DFT results

r²SCAN predicts that CaRuO4 (P-1) has a net magnetic moment μ of 0.00 μB per atom.
r²SCAN predicts that MgAg2GePo4 (I-4) has a theoretical density of 6.77 g/cc, an energy relative to the most stable decomposition products of 77 meV/atom, a cohesive energy Ec of 2.63 eV per atom and a density of states at the Fermi level of 0.00 per eV per atom.
r²SCAN gives Mo9Ge (C2/m) a theoretical density of 10.04 g/cc, an energy relative to the most stable decomposition products of 47 meV/atom, a cohesive energy Ec of 5.47 eV per atom and a density of states at the Fermi level of 0.45 per eV per atom.
r²SCAN gives Pt3HgCd2 (Cmcm) a modulus of rigidity of 48 GPa and a modulus of elasticity of 131 GPa.
r²SCAN gives LuMn2GaGe (I4mm) a largest atom-resolved magnetic moment of 3.49 Bohr magnetons, a net magnetization of 0.00 T, a magnitude of the spin polarization at the Fermi level of 0.00 % and an E(lowest non-FM order) − E(FM) of -109.4 meV per magnetic atom.
r2SCAN+U predicts that Li2CuFeRh4O9 (Cm) has a theoretical density of 6.30 g/cc and an energy relative to the most stable decomposition products of 68 meV/atom.
the RPA on a reaction (on r2SCAN's orbitals) predicts that TiSi (I41/amd) has a −ΔE_RPA for H2 uptake of 0.02 eV per molecule.
r²SCAN predicts that a (101)-oriented GdRuO4 surface (Pca21) (remark: may be polar) has a surface energy σ of 0.93 J/m².
r²SCAN predicts that ScSi2O6 (C2/c) has a theoretical density of 3.03 g/cc, an energy relative to the most stable decomposition products of 38 meV/atom and a cohesive energy Ec of 6.45 eV per atom.
r²SCAN gives ZnGeN2 (Pmc21) a formation enthalpy of -0.31 eV per atom.
r2SCAN+rVV10 predicts that GeNbSbO5 (Cmcm) has a theoretical density of 5.91 g/cc, an energy relative to the most stable decomposition products of 192 meV/atom, a cohesive energy Ec of 5.45 eV per atom and a density of states at the Fermi level of 0.16 per eV per atom.
r²SCAN predicts that Y4CoSi2 (P-3) (remark: the magnetic order is undecided) has a net magnetic moment μ of 0.00 μB per atom.
r²SCAN gives Sr3ScInSb4 (Pnnm) a formation enthalpy of -1.05 eV per atom.
HSE predicts that SiB2CS2 (P3m1) has a calculated band-gap energy of 2.25 eV.
r2SCAN+rVV10 gives BiGaO2 (P21/c) a formation enthalpy of -1.53 eV per atom.
r2SCAN+U predicts that Co2IrO4 (Pmn21) has a theoretical density of 7.87 g/cc, an energy relative to the most stable decomposition products of 33 meV/atom and a density of states at the Fermi level of 0.22 per eV per atom.